First-principles data

| Crystal | Case | Method | Remark | Result |
|---|---|---|---|---|
| pristine Co(0001) | Ru atom (in C10H9Ru; bonded to 10 C) of reacted RuCp2 (split into C10H9Ru (on Co) and H (on Co)), coverage 1.19 per nm² | r²SCAN on r²SCAN+rVV10 geometries | other products may be lower | Bader charge on Ru in the ground state 0.62 e; atoms-in-molecules (AIM) charge on Ru with the core vacancy present and its charge counted 0.36 e; Bader electrons gained by the adsorbate upon core-hole creation (overestimates the charge transfer) 0.68 |
| Si(111) with singly terminated top-layer atoms (0.9 per nm² carrying F instead of H, any others keeping H) | recoil ejection of SiF from the surface, kick along the outward normal to the group SiF as a whole, which has 3 Si-Si bonds to the surface and whose Si lies 1.63 Å below the highest atom, 1.15 nm² cell at 0 K, one trajectory after a recoil of 8.119 eV | r²SCAN molecular dynamics | - | vertical displacement of SiF at 10.3 fs 0.58 Å; vertical displacement of SiF at 19.3 fs 1.02 Å; vertical displacement of SiF at 32.8 fs 1.54 Å; vertical displacement of SiF at 49.3 fs 2.04 Å; vertical displacement of SiF at 68.8 fs 2.53 Å; vertical displacement of SiF at 92.8 fs 3.03 Å |
| pristine Ir(111) | Br atom (in Br2Si; bonded to Si) of reacted SiBr4 (split into Br2Si (on Ir) and 2 × Br (on Ir)), coverage 0.98 per nm² | RPBE ΔSCF on r²SCAN+rVV10 geometries | its lab check passed, but had no case like this; other products may be lower | Br 3d5/2 core-level binding energy (CLBE, Fermi-level reference, aligned to one measured peak) 69.17 eV |
| H2O adsorbed on bare Cu(110) | coverage 0.93 per nm², intact | r²SCAN+rVV10 | - | surface deformation energy 0.03 eV; adsorbate strain energy (distortion/interaction analysis) 0.00 eV; interaction energy between the deformed adsorbate and the deformed surface -0.65 eV; change in nonlocal dispersion energy on adsorption -0.13 eV; change in vibrational zero-point energy (ZPE) due to adsorption 0.06 eV; largest harmonic wavenumber of the adsorbed species 3727 cm^-1 |
| clean AlN(11-20) surface | reaction Zn (adatom) + Al (top layer) → Zn (top layer) + Al (adatom) (an adatom's exchange into the top layer), 1.07 nm² cell | rev-vdW-DF2//r²SCAN+rVV10 | not checked against measurements | Δ_rE 2.39 eV; reaction energy for forming the product at the most favorable site found 1.90 eV |
| O2 adsorbed on Ru(0001) precovered with 5.9 O per nm² | 1.02 nm² cell | rev-vdW-DF2 | this method missed its lab check on clean surfaces | adsorption energy ΔE_ads (exothermic negative) -1.96 eV |
| the aqueous cleavage of the Si-Si bond of Si(SiH3)3-SiH3 (a cluster model of silicon) by OH⁻ | 3 further explicit waters, etchant at 1 mol/L, direct path with no adduct | PBE0-D3(BJ)/SMD//B3LYP-D4 | this method missed its lab check | Gibbs free energy of association of the separated reactants into the reactant complex at 25 °C 35.6 kJ/mol; Gibbs free energy of TS1 (Si–O formation, Si–Si cleavage and H transfer) relative to the separated reactants at 25 °C 73.9 kJ/mol; free energy at 25 °C of the bond-cleaved intermediate with a new group on the centre, relative to the isolated reactants 48.2 kJ/mol; relative free energy of the second transition structure (H transfer) at 25 °C, with the sum of the isolated reactants set to zero 63.3 kJ/mol; relative free energy of the product complex (PC) at 25 °C, with the sum of the isolated reactants set to zero -31.4 kJ/mol |
| amorphous HfO2 surface with an OH density of 6.7 nm⁻² | reaction [C6H6N]* + HfCp2Me2 → Me* + [C6H6N]Hf(C5H5)2Me (HfCp2Me2 = bis(cyclopentadienyl)dimethylhafnium) at a full inhibitor layer of aniline (bound by aniline + OH* → C6H6N* + H2O; 4.2 per nm²), 1.19 nm² cell | r²SCAN+rVV10 | one patch of a glass that a learned potential made | q_B(reacting N, TS) from Bader charge analysis -1.25 e; q_B(reacting C, TS) from Bader charge analysis -0.49 e |